Simulation summary

With r2SCAN meta-GGA, we obtain for an O atom (bonded to 3 In; 3.15 Å from the defect) at an O vacancy holding two H (charge +2; as one H on metal and a hydroxyl; the missing O was bonded to 1 In and 2 Ga; nearest metals Ga at 2.0 Å, Ga at 2.1 Å, In at 2.4 Å, In at 3.0 Å and Ga at 3.7 Å) in amorphous In-Ga-O with In:Ga = 2:1 (remark: such values missed their lab check; a learned potential made the glass) a C_Q(¹⁷O) of 5.56 MHz and an EFG tensor asymmetry of 0.70.
With r2SCAN meta-GGA, we obtain for an O atom (bonded to 1 In and 2 Zn at 1.83 to 2.08 Å) in amorphous In-Ga-Zn oxide (In:Ga:Zn = 2:1:3) (defect-free, quenched sample 7) (remark: such values missed their lab check; a learned potential made the glass) a C_Q(¹⁷O) of 4.29 MHz and an EFG tensor asymmetry of 0.12.
Calculations on an O atom (bonded to 3 Ga; to 2 Ga and 1 Zn without the defect; 3.12 Å from the defect) at an O vacancy (charge +2; the missing O was bonded to 2 Ga and 1 Zn; nearest metals Ga at 2.3 Å, Ga at 2.5 Å, Ga at 2.6 Å, Zn at 3.1 Å and Ga at 3.4 Å) in amorphous Ga-Zn-O with Ga:Zn = 2:1 with LAK on r2SCAN geometries (remark: such values missed their lab check; a learned potential made the glass) yield a C_Q(¹⁷O) of 3.58 MHz.
With LAK on r2SCAN geometries, we obtain for an O atom (bonded to 2 In, 1 Ga and 1 Zn; 2.57 Å from the defect) at interstitial H (charge -1; as H on metal; nearest metals In at 1.8 Å, Zn at 1.9 Å, Ga at 2.3 Å, In at 2.6 Å and In at 3.5 Å) in In-Ga-Zn oxide (amorphous, 2:3:1 metal atomic ratio) (remark: such values missed their lab check; a learned potential made the glass; usually not the lowest form at this charge; includes a lasting rearrangement of the glass) a C_Q(¹⁷O) of -1.78 MHz.
Calculations on an O atom (of a hydroxyl; neighbours Zn at 2.11 Å (which has 5 O), In at 2.15 Å (5 O); H at 0.968 Å; 0.97 Å from the defect) at interstitial H (charge -1; as a hydroxyl; nearest metals In at 2.7 Å, Zn at 2.7 Å, Ga at 2.8 Å, Zn at 2.8 Å and Zn at 3.3 Å) in amorphous In-Ga-Zn oxide (In:Ga:Zn = 5:1:6) with HSE06 on r2SCAN geometries (remark: such values missed their lab check; a learned potential made the glass; it may ionize in a larger cell; metals trap two of the electrons, and in HSE06 such forms are almost never as stable as charge +1) yield a C_Q(¹⁷O) of -6.60 MHz and an EFG tensor asymmetry of 0.40.
With HSE06 on r2SCAN geometries, we obtain for an O atom (bonded to 4 Zn; 3.01 Å from the defect) at interstitial H (charge -1; as H on metal; nearest metals Zn at 1.6 Å, Zn at 1.7 Å, Zn at 3.1 Å, Zn at 3.5 Å and Ga at 3.5 Å) in amorphous Ga-Zn oxide (Ga:Zn = 1:5) (remark: such values missed their lab check; a learned potential made the glass; usually not the lowest form at this charge; includes a lasting rearrangement of the glass) a C_Q(¹⁷O) of 2.36 MHz.
With LAK on r2SCAN geometries, we obtain for an O atom (bonded to 4 In; 3.78 Å from the defect) at interstitial H (charge -1; as a hydroxyl; nearest metals In at 2.3 Å, In at 2.6 Å, In at 2.7 Å, In at 2.9 Å and In at 3.0 Å) in a-In₂O₃ (remark: such values missed their lab check; a learned potential made the glass; metals trap two of the electrons, and in HSE06 such forms are almost never as stable as charge +1; includes a lasting rearrangement of the glass) a C_Q(¹⁷O) of 3.72 MHz.
Calculations on an O atom (bonded to 3 Ga at 1.86 to 2.03 Å) in a-Ga₂O₃ (non-defective cell, melt-quench realization 6) with HSE06 on r2SCAN geometries (remark: such values missed their lab check; a learned potential made the glass) yield a C_Q(¹⁷O) of 4.21 MHz.